PET-OMAD-S (machine-learned potential) predicts that Mg$_4$IrAuSn$_2$ (No. 187) has an elastic constant C$_{44}$ of 26.62 GPa, a Poisson's ratio (Hill) of 0.351, a polycrystalline longitudinal sound velocity of 3.910 km/s, a S-wave velocity of the polycrystalline material of 1.873 km/s and a θ$_D$^el of 232.0 K.

MACE-MPA-0 (machine-learned potential) gives Cd$_5$Mn$_3$Se$_4$Te$_4$ (No. 160) (remark: not the ground state) an elastic constant C$_{44}$ of 10.18 GPa, a Poisson's ratio (Hill) of 0.351, a polycrystalline longitudinal sound velocity of 3.317 km/s, a S-wave velocity of the polycrystalline material of 1.589 km/s and a θ$_D$^el of 167.7 K.

PET-MAD-S 1.6 (machine-learned potential) predicts that In$_5$GaP$_6$ (No. 157) has an elastic constant C$_{44}$ of 28.22 GPa, a Poisson's ratio (Hill) of 0.284, a hardness (Vickers, empirical estimate) of 5.110 GPa, a polycrystalline longitudinal sound velocity of 4.914 km/s, a S-wave velocity of the polycrystalline material of 2.700 km/s and a θ$_D$^el of 307.5 K.

PET-OMAD-S+D3(BJ) (machine-learned potential) predicts that BeZn$_4$S$_4$Se (No. 160) has an elastic constant C$_{44}$ of 29.22 GPa, a Poisson's ratio (Hill) of 0.313, a polycrystalline longitudinal sound velocity of 5.420 km/s, a S-wave velocity of the polycrystalline material of 2.827 km/s and a θ$_D$^el of 357.4 K.

DFT-PBEsol gives NaCl-type CdSe (under an applied pressure of 2 GPa) an elastic constant C$_{44}$ of 25.40 GPa, a Poisson's ratio (Hill) of 0.324, a polycrystalline longitudinal sound velocity of 4.130 km/s, a S-wave velocity of the polycrystalline material of 2.107 km/s and a θ$_D$^el of 251.6 K. In experiments on CdSe (P63mc) at ambient pressure, the Poisson's ratio is 0.37, the longitudinal speed of sound is 3.57 km/s (single crystal, low temperature, resonant Brillouin scattering), the transverse speed of sound is 1.54 km/s (single crystal, 300 K, piezoelectrically active shear mode) and the Debye temperature is 180 K.

MACE-MPA-0 (machine-learned potential) gives CsKNaSb (No. 164) an elastic constant C$_{44}$ of 7.46 GPa, a Poisson's ratio (Hill) of 0.233, a polycrystalline longitudinal sound velocity of 2.718 km/s, a S-wave velocity of the polycrystalline material of 1.604 km/s and a θ$_D$^el of 151.3 K.

PET-MAD-S 1.6 (machine-learned potential) gives HfZr$_4$Zn (No. 123) an elastic constant C$_{44}$ of 59.74 GPa, a Poisson's ratio (Hill) of 0.339, a polycrystalline longitudinal sound velocity of 3.973 km/s, a S-wave velocity of the polycrystalline material of 1.961 km/s and a θ$_D$^el of 235.2 K.

PET-MAD-S 1.6 (machine-learned potential) gives Ca3Ag2 (P-3m1) an elastic constant C$_{44}$ of 18.20 GPa, a Poisson's ratio (Hill) of 0.311, a polycrystalline longitudinal sound velocity of 3.682 km/s, a S-wave velocity of the polycrystalline material of 1.927 km/s and a θ$_D$^el of 207.2 K.

EAM (force field) predicts that Ti$_2$TaMo$_3$ (No. 99) has an elastic constant C$_{44}$ of 99.93 GPa and a Poisson's ratio (Hill) of 0.307.

DFT-PBEsol gives MgZrAu$_2$Si$_2$ (No. 187) an elastic constant C$_{44}$ of 70.79 GPa, a Poisson's ratio (Hill) of 0.263, a polycrystalline longitudinal sound velocity of 4.928 km/s, a S-wave velocity of the polycrystalline material of 2.796 km/s and a θ$_D$^el of 358.6 K.

PET-OMat-S (machine-learned potential) predicts that YFe2P2 (I4/mmm) has an elastic constant C$_{44}$ of 114.2 GPa, a Poisson's ratio (Hill) of 0.201, a polycrystalline longitudinal sound velocity of 6.788 km/s, a S-wave velocity of the polycrystalline material of 4.151 km/s and a θ$_D$^el of 567.6 K.

DFT-PBEsol predicts that Ga5P2As2Sb (R3m) has an elastic constant C$_{44}$ of 36.99 GPa, a Poisson's ratio (Hill) of 0.254, a hardness (Vickers, empirical estimate) of 6.098 GPa, a polycrystalline longitudinal sound velocity of 4.960 km/s, a S-wave velocity of the polycrystalline material of 2.847 km/s and a θ$_D$^el of 332.3 K.